Simulation summary

Task: estimate the transition-state theory on optB88-vdW//r²SCAN+rVV10 result for HfCl4 adsorbed on a full inhibitor layer of (dimethylamino)dimethyl(3,3,3-trifluoropropyl)silane (bound by SiMe2(C2H4CF3)(NMe2) → SiC6H13NF3* + CH3*; 1.3 per nm²) on bare W(110) (1.48 nm² cell) (remark: not checked against measurements; the inhibitors move aside, over an unknown barrier; with estimated vibrations).
Answer: Arrhenius activation energy of molecular desorption at 250 °C 1.56 eV, log10(k_des/s⁻¹) for molecular desorption at 150 °C -0.3, log10(k_des/s⁻¹) for molecular desorption at 250 °C 3.3 and log10(k_des/s⁻¹) for molecular desorption at 350 °C 5.7